{"compound": "ZrSi", "space_group": "Cmcm", "system": "interstitial O", "method": "r2SCAN", "defect relaxation volume (192-site supercell) [Å^3]": 8.4, "shortest defect–Zr distance [Å]": 2.14, "Bader charge on the O point-defect atom [e]": -1.38}
{"compound": "gaseous Os(OH)", "system": "name: hydroxoosmium", "method": "r²SCAN-D4//ωB97X-D3(BJ)", "remark": "not checked against measurements; includes a large, rough spin-orbit shift", "first vertical ionization energy [eV]": 8.42}
{"compound": "gaseous TaCl5(thf)", "system": "name: pentachloro(tetrahydrofuran)tantalum", "method": "ωB97M-V//ωB97X-D3(BJ)", "energy change of the cation on relaxation from the neutral geometry [eV]": -0.99, "change in anion energy upon geometry optimization from the neutral structure [eV]": -0.30}
{"compound": "gaseous RuMe2", "system": "name: dimethylruthenium", "method": "ωB97M-V//ωB97X-D3(BJ)", "remark": "not checked against measurements; a ground state's spin is unsure", "adiabatic electron affinity [eV]": 1.04, "vertical electron detachment energy of the anion [eV]": 1.74}
{"compound": "non-crystalline In-Ga oxide of metal composition In:Ga = 1:1", "system": "O atom (bonded to 4 In; 3.23 Å from the defect) at an O vacancy holding one H (charge +1; as H on metal; the missing O was bonded to 2 In and 1 Ga; nearest metals In at 1.8 Å, In at 2.0 Å, Ga at 2.8 Å, In at 3.6 Å and Ga at 3.7 Å)", "method": "HSE06 on r²SCAN geometries", "remark": "such values missed their lab check; a learned potential made the glass; includes a lasting rearrangement of the glass", "¹⁷O quadrupole coupling C_Q (eQV_zz/h) [MHz]": -3.74}
{"compound": "amorphous mixed oxide of indium, gallium and zinc in the atomic proportions 2:1:1", "system": "Ga atom (bonded to 4 O; 3.08 Å from the defect) at interstitial H (charge +1; as a hydroxyl; nearest metals In at 2.6 Å, In at 2.8 Å, In at 2.8 Å, In at 3.0 Å and Ga at 3.1 Å)", "method": "LAK on r²SCAN geometries", "remark": "such values missed their lab check; a learned potential made the glass", "quadrupole interaction constant C_Q of the ⁷¹Ga nucleus [MHz]": 20.6}
{"compound": "amorphous InGaZnO4 generated with a cooling rate of 270 K/ps", "system": "O atom (bonded to 2 In and 2 Ga; 3.96 Å from the defect) at interstitial H (charge -1; as a hydroxyl; nearest metals Ga at 2.5 Å, Ga at 2.6 Å, Zn at 2.6 Å, In at 2.7 Å and Ga at 2.8 Å)", "method": "HSE06 on r²SCAN geometries", "remark": "such values missed their lab check; a learned potential made the glass; it may ionize in a larger cell; metals trap two of the electrons, and in HSE06 such forms are almost never as stable as charge +1; includes a lasting rearrangement of the glass", "¹⁷O quadrupole coupling C_Q (eQV_zz/h) [MHz]": 5.54}
{"compound": "Σ21 (111) twist grain boundary in rock-salt TiN", "method": "PBEsol", "remark": "not checked against measurements", "γ_GB [J/m2]": 1.855}
{"compound": "bare W(110)", "system": "Cl atom (bonded to 3 W of the surface) of reacted SiHCl3 (split into Cl2HSi (on W) and Cl (on W)), coverage 0.88 per nm²", "method": "RPBE ΔSCF on r²SCAN+rVV10 geometries", "remark": "its lab check passed, but had no case like this; other products may be lower", "Cl 2p3/2 binding energy (referenced to the Fermi level, calibrated to one measured line) [eV]": 199.66}
{"compound": "CH2CCHC(CH2)O adsorbate on a Ni/Si-terminated NiSi(010) slab (bulk axes b < a < c)", "method": "rev-vdW-DF2", "minimum adsorbate–surface C–Si distance [Å]": 1.92, "minimum adsorbate–surface C–Ni distance [Å]": 2.16, "minimum adsorbate–surface O–Si distance [Å]": 1.71, "largest C-C bond length inside the adsorbate [Å]": 1.50, "adsorbate C–O bond length [Å]": 1.39}
{"compound": "Mg substituting for Ga near the a-Al2O3/a-InGa3Zn2O8 interface", "system": "2.3 Å into the a-InGa3Zn2O8 from interface 1", "method": "HISS", "remark": "one site in one model; shallow levels aren't counted", "thermodynamically stable charge state with E_F at the valence band maximum of amorphous InGa3Zn2O8 [e]": 0.00, "charge state of lowest formation energy at the conduction band minimum of amorphous InGa3Zn2O8 [e]": -1}
{"compound": "amorphous mixed oxide of indium, gallium and zinc in the atomic proportions 10:1:1", "system": "O atom (bonded to 2 In and 1 Ga; to 3 In and 1 Ga without the defect; 2.27 Å from the defect) at an O vacancy (charge +2; the missing O was bonded to 2 In and 1 Ga; nearest metals In at 2.0 Å, In at 2.2 Å, Ga at 2.3 Å, In at 3.6 Å and Zn at 3.8 Å)", "method": "r2SCAN", "remark": "such values missed their lab check; a learned potential made the glass; includes a lasting rearrangement of the glass", "¹⁷O quadrupole coupling C_Q (eQV_zz/h) [MHz]": 5.84, "quadrupolar asymmetry parameter η_Q": 0.29}
{"compound": "aqueous conversion of [Ta(NO3)(OH)4(H2O)] (distorted octahedral, singlet, ligand bound by 1 O) to [Ta(NO3)(OH)4] (octahedral, singlet, ligand bound by 2 O)", "system": "balanced by liquid water; ligand, in any protonation state: nitrate", "method": "PBE0-D3(BJ)/SMD//B3LYP-D4 with no outer waters", "remark": "not checked against measurements", "ΔG° at 25 °C [kJ mol⁻¹]": 8.1}
{"compound": "gas-phase ion-pair formation e⁻ + Te(iPr) → Te⁻ + iPr⁺ + e⁻", "method": "B2GP-PLYP-D3(BJ)//ωB97X-D3(BJ)", "remark": "not checked against measurements; a structure keeps a stray imaginary mode", "thermochemical threshold at 0 K [eV]": 7.55}
{"compound": "ionizing collision of an electron with a free As(O)H molecule producing AsH + O⁺ + 2e", "method": "PBE0-D3(BJ)//ωB97X-D3(BJ)", "remark": "not checked against measurements", "thermochemical threshold at 0 K [eV]": 18.24}
{"compound": "the reaction Al(CH3)2* + TiBr4* → Al(CH3)2Br* + TiBr3* on Al-terminated Al3Ti(110)", "method": "harmonic transition-state theory on RPBE//rev-vdW-DF2", "remark": "the program warned about an electronic state; further bonds break past the saddle", "log10 of the forward rate constant in site⁻¹ s⁻¹ at 200 °C and unit coverages": 7.5, "log10 of the forward rate constant in site⁻¹ s⁻¹ at 300 °C and unit coverages": 8.3, "log10 of the forward rate constant in site⁻¹ s⁻¹ at 400 °C and unit coverages": 8.9}
{"compound": "amorphous SiOCN with 11% H (modelled as Si40O40N18C10H14)", "system": "reaction Si-N + HCl → Si-Cl + H-N of one molecule with one Si-N bond, at one 1.74 Å bond picked as typical, with the attacked Si bonded to 3 O and 1 N, and the leaving N to 1 H and 2 Si at angles of 107° and 139° to the bond", "method": "r²SCAN+rVV10", "remark": "the glass is a bond-switching model; the attacked bond doesn't fully break", "zero-point correction to E_TS, with the free gas and the empty glass as reference [eV]": 0.01, "change in zero-point energy on reaction (from the free molecule and the empty glass) [eV]": 0.18}
{"compound": "cubic zinc selenide", "system": "Ge_Se, under the most favourable growth conditions for the dopant, Δμ_Ge = 0 eV and Δμ_Se = -1.7 eV relative to the elemental phases", "method": "r²SCAN with HSE06 band edges + a polaron self-interaction correction", "remark": "not checked against measurements", "defect formation energy at the valence band maximum (q = -1) [eV]": 3.57}
{"compound": "Si(111), with one H on each top Si atom", "system": "etch step (*Si)GeBr3 + Br(g) → *Si• + GeBr4(g) (Br• breaking the last Ge-Si back bond, from the Ge side), 1.15 nm² cell", "method": "HSE06-D3(BJ)//r²SCAN+rVV10", "remark": "this method missed its lab check on barriers; a barrierless path may exist; semilocal DFT tends to lower or remove radicals' barriers; the saddle covers only a later part of the step; without the halogen atom's spin-orbit coupling", "energy of the transition state relative to the isolated reactants [eV]": 0.09}
{"compound": "CF on α-cristobalite SiO2(101) with 4.9 single silanols per nm²", "system": "molecularly adsorbed at 0.61 per nm²", "method": "r²SCAN+rVV10", "remark": "at best metastable, as a reacted form is lower in r2SCAN+rVV10", "deformation energy of the substrate [eV]": 0.18, "deformation energy of the adsorbate [eV]": 0.01, "interaction energy between the deformed adsorbate and the deformed surface [eV]": -0.61, "non-local dispersion part of the adsorption energy [eV]": -0.09, "ΔE_ZPE on adsorption [eV]": 0.05, "maximum adsorbate vibrational wavenumber (harmonic approximation) [cm⁻¹]": 1234}
{"compound": "gaseous Si(NSi2H6)⁻", "system": "triplet, anion of: (disilylamido)silicon", "method": "ωB97X-D3(BJ)", "zero-point vibrational energy [eV]": 1.534}
{"compound": "gas-phase dissociative electron attachment e⁻ + Ag(allyl) → Ag⁻ + allyl", "method": "r²SCAN-D4//ωB97X-D3(BJ)", "remark": "not checked against measurements", "thermochemical threshold at 0 K [eV]": -0.06}
{"compound": "Hf(NMe2)4 adsorbed on hydroxylated monoclinic HfO2(001), with 7.6 bridging OH per nm²", "system": "coverage 0.95 per nm², reacted: HfC8H25N4 (with H from the surface, on Hf and O)", "method": "r²SCAN+rVV10", "remark": "not checked against measurements; other products may be lower", "reactive adsorption energy E_ads vs. gas-phase adsorbate (more negative = stronger binding) [eV]": -2.95}
{"compound": "C diffusion along the Σ11 [1-10] symmetric tilt boundary with a (113) boundary plane in fcc Rh", "method": "RPBE", "remark": "the same calculation in r2SCAN missed its lab check", "excess energy of C on a substitutional site over the most favorable C configuration there [eV]": 1.40, "energy difference between interstitial C and the most stable state of C there [eV]": 0.00}
{"compound": "a single Ru adatom on two layers of pseudomorphic W on Mo(110)", "method": "transition-state theory on RPBE with r²SCAN+rVV10's prefactor", "remark": "not checked against measurements; the added element's arrangement is assumed", "per-path rate constant for hopping in the lowest-barrier direction at 25 °C [s⁻¹]": 0.032, "per-path rate constant for hopping in the lowest-barrier direction at 100 °C [s⁻¹]": 18, "per-path rate constant for hopping in the lowest-barrier direction at 250 °C [s⁻¹]": 26000, "per-path rate constant for hopping in the lowest-barrier direction at 400 °C [s⁻¹]": 1.5e+06}
{"compound": "an isolated pair of neutral Br and Re atoms", "system": "lowest electronic state found, head-on collision, by centre-of-mass energy", "method": "scalar-relativistic r²SCAN", "remark": "not checked against measurements", "classical turning point at 300 eV [Å]": 0.923, "classical turning point at 1000 eV [Å]": 0.682, "classical turning point at 3000 eV [Å]": 0.505}
{"compound": "hydroxylated (-111) face of monoclinic-phase ZrO2 bearing 4.5 bridging OH groups per square nanometer", "system": "surface Zr atom (bonded to 6 O, and to F of the adsorbate; 1.7 Å below the adsorbate-free surface's top heavy atom) beside reacted HF (split into F (on Zr) and H (on O)), adsorbed at an areal density of 0.75/nm²", "method": "HSE06 ΔSCF on r²SCAN+rVV10 geometries", "remark": "its lab check passed, but had no case like this; other products may be lower; less sure for a transition metal in a compound", "zirconium 3d5/2 core-electron binding energy shift (ΔCEBE) from the same level in the substrate [eV]": 0.17}
{"compound": "gas-phase reaction Co(CO)2(NO)(N2) → Co(CO)2(NO) + N2", "method": "a collision-limit estimate on ωB97M-V//PBE0-D3(BJ)", "remark": "not checked against measurements; the functionals disagree widely; spin-contaminated", "upper limit of log10 k∞ (k∞ in s⁻¹) at 200 °C": 12.8}
{"compound": "conversion of HF and GeH(OH)(SiH3)2 to H2 and GeF(OH)(SiH3)2 in an aqueous medium", "system": "purely implicit solvation in pure water, undissociated molecules at 1 M", "method": "ωB97M-V/C-PCM//B3LYP-D4", "remark": "checked against only a few measurements", "Gibbs free energy of reaction at 25 °C [kJ mol⁻¹]": -50.8}
{"compound": "monoclinic ZrO2, space group P21/c, with Sr on 6.25% and Mo on 6.25% of cation sites", "system": "0 GPa, Zr28Sr2Mo2O64 quasirandom supercell, single configuration", "method": "PBEsol", "remark": "not checked against measurements", "min(a_pc, b_pc, c_pc) [Å]": 5.149, "intermediate pseudocubic lattice parameter [Å]": 5.236, "longest cell edge in the pseudocubic setting [Å]": 5.305}
{"compound": "Ru(0001) (clean surface)", "system": "reaction Ru(chd)(CO)3 → Ru(chd)(CO)2* + CO* (Ru(chd)(CO)3 = tricarbonyl(1,3-cyclohexadiene)ruthenium) at a full inhibitor layer of butanethiol (bound by BuSH → C4H9S* + ½ H2; 5.7 per nm²), 1.57 nm² surface unit cell, gas-phase pressure of 10 Pa", "method": "transition-state theory on optB88-vdW//r²SCAN+rVV10", "remark": "not checked against measurements; a spectator ligand has slipped on or left its metal; from a constrained structure, not a true saddle; the inhibitors move aside, over an unknown barrier; the top may be a constrained point on the way into the layer; with estimated vibrations", "log₁₀ of the net reaction rate per surface site (s⁻¹) at 150 °C, side reactions ignored": -39.9, "log₁₀ of the net reaction rate per surface site (s⁻¹) at 250 °C, side reactions ignored": -32.7, "log₁₀ of the net reaction rate per surface site (s⁻¹) at 350 °C, side reactions ignored": -27.8}
{"compound": "aqueous-phase Ge–H bond breaking induced by HF2⁻ in the GeH(SiH3)2–H cluster representing SiGe", "system": "direct reaction in 1 M etchant without forming an adduct, 3 extra explicit solvent waters", "method": "DLPNO-CCSD(T)/CBS//B3LYP-D4 plus ωB97M-V/SMD solvation", "remark": "this method missed its lab check; ωB97M-V's barriers for Ge and SiGe are far above those from measured etch rates", "ΔG‡ at 25 °C (maximum rise in G from the reactants or any prior minimum) [kJ mol⁻¹]": 153.6, "decadic logarithm of the Eyring–Polanyi rate per bond in s⁻¹ at 25 °C with etchant at 1 mol dm⁻³": -14.1}